PBE+D3(BJ) gives TaNbO3Se (space group P31m) a volume per atom of 14.2 Å³/atom.